DFT results

compound & space group & system & functional & remark & substitution energy [eV] \\
\hline
LaTiAlGe2 & I-4m2 & Mo substituting for Ti, 1 in 5 & HSE06 & - & 1.24 \\
La2Pd3AuAs4 & C222 & Y substituting for La, 1 in 6 & r2SCAN & - & 0.94 \\
trigonal ordered AlP0.75As0.25 & P3m1, No. 156 & substitutional Si impurity at the As site (Si_As), 1 in 4 & PET-OMat-S (machine-learned potential) & - & 1.95 \\
MgRh2 & Fd-3m & Ba substituting for Mg, 1 in 8 & LAK & doubtful: it includes the strain energy of another functional's geometry & 1.00 \\
orthorhombic Zr2Zn3In3 & Pmmm, No. 47 & substitutional Hf impurity at the Zr site (Hf_Zr), 1 in 8 & SevenNet-l3i5 (machine-learned potential) & - & 0.48 \\
tetragonal Nb2MnPd & P4/mmm, No. 123 & substitutional Co impurity at the Pd site (Co_Pd), 1 in 8 & r2SCAN & - & 1.29 \\
tetragonal La5Ag4Al & P4/mmm, No. 123 & substitutional Si impurity at the Al site (Si_Al), 1 in 4 & PBEsol & - & -0.54 \\
monoclinic Ta2Ti6Si5Ge3 & Pm, No. 6 & substitutional Nb impurity at the Ta site (Nb_Ta) (next to 3 Ge, 5 Si, 2 Ta and 2 Ti), 1 in 4 & r2SCAN & - & -0.25 \\
cubic TiRuRhAl & F-43m, No. 216 & substitutional Zn impurity at the Al site (Zn_Al), 1 in 8 & mBEEF & doubtful: it includes the strain energy of another functional's geometry & 1.83 \\
In3P2As & Pmm2 & Ge substituting for As, 1 in 4 & PBEsol & - & 1.22 \\
hexagonal Pd2InSb & P-6m2, No. 187 & substitutional Ga impurity at the In site (Ga_In), 1 in 8 & r²SCAN+SOC & doubtful: it includes the strain energy of another functional's geometry & 0.16 \\
cinnabar-type HgTe & - & substitutional vanadium impurity at the Hg site, 1 in 12 & r2SCAN & - & -0.17 \\
rhombohedral ScZrN2 & R-3m, No. 166 & substitutional As impurity at the N site (As_N), 1 in 14 & SevenNet-0 (machine-learned potential) & - & 4.02 \\
C15 Laves phase BaPt2 & - & substitutional Pd impurity at the Pt site (Pd_Pt), 1 in 16 & PBEsol & - & 0.19 \\
GeSi7 & C2/m & P substituting for Ge, 1 in 6 & MS1 & doubtful: it includes the strain energy of another functional's geometry & 0.50 \\
trigonal Hf2SnS5Se & P3m1, No. 156 & substitutional Br impurity at the Se site (Br_Se), 1 in 4 & r²SCAN+D3(BJ) & - & -0.06 \\
orthorhombic SrYAgSe3 & Cmcm, No. 63 & substitutional P impurity at the Se site (P_Se) (5-fold site), 1 in 18 & PET-MAD-S 1.6 (machine-learned potential) & - & 2.01 \\
TiNi2Te3 & P21/m & Zr substituting for Ti, 1 in 4 & r²SCAN+rVV10 & - & -0.37 \\
KMgTlSiTe4 & I222 & Ga substituting for Mg, 1 in 4 & LDA & doubtful: it includes the strain energy of another functional's geometry & 1.57 \\
tetragonal LuGe2TaO8 & I-4, No. 82 & substitutional S impurity at the O site (S_O) (site 2 of 2), 1 in 16 & PBEsol & - & 4.20 \\
triclinic SrSiO3 & P-1, No. 2 & substitutional Y impurity at the Sr site (Y_Sr) (site 3 of 3), 1 in 6 & SevenNet-l3i5 (machine-learned potential) & - & 0.82 \\
tetragonal Zr4NiGe & I422, No. 97 & substitutional Sb impurity at the Ge site (Sb_Ge), 1 in 4 & r²SCAN+SOC & doubtful: it includes the strain energy of another functional's geometry & 0.33 \\
CaTi2O4 & Cmcm & Cd substituting for Ti, 1 in 12 & r²SCAN+SOC & doubtful: it includes the strain energy of another functional's geometry & 4.05 \\
triclinic BiNbO4 & - & substitutional Sc impurity at the Nb site (Sc_Nb) (site 1 of 2), 1 in 4 & PBEsol & - & 1.55 \\
rhombohedral Li2MgMnF6 & R3, No. 146 & substitutional Pt impurity at the Li site (Pt_Li) (site 1 of 2), 1 in 8 & r²SCAN+rVV10 & - & 8.66 \\
Cu3VS3Te & R3m & Bi substituting for Te, 1 in 4 & HSE06 & doubtful: it includes the strain energy of another functional's geometry & 2.12 \\
Ga2AlN2P & P63mc & Sb substituting for P, 1 in 6 & rMS-RPBEl & doubtful: it includes the strain energy of another functional's geometry & 2.49 \\
C54 RuAl2 & - & substitutional Mg impurity at the Al site (Mg_Al), 1 in 16 & r²SCAN+SOC & - & 1.60 \\
Ga3AlAs2Sb2 & P1 & Sn substituting for Ga (site 2 of 3), 1 in 12 & HSE06 & doubtful: it includes the strain energy of another functional's geometry & 1.21 \\
rhombohedral Al7P3AsSb3 & R3m, No. 160 & substitutional S impurity at the P site (S_P) (site 2 of 3), 1 in 9 & r2SCAN & - & 0.47 \\
Ba3SiO & Imma & H substituting for O, 1 in 6 & AM05 & - & 4.88 \\
majindeite (Mg2Mo3O8) & - & substitutional Ag impurity at the Mg site (Ag_Mg) (6-fold site), 1 in 4 & AM05 & doubtful: it includes the strain energy of another functional's geometry & 5.40 \\